In2TiFCl4 [#123] by GGA-PBEsol => lattice constant a 7.252 Å, lattice constant c 3.906 Å, density 3.543 g/cm³, mean distance to the nearest neighbour 2.497 Å, mean distance from Ti to its 2 nearest neighbours 1.953 Å
HfZr6In [#123], neutral vacant In site, 32-atom cell, from the pure elements by SevenNet-l3i5 (machine-learned potential) => formation energy 2.3 eV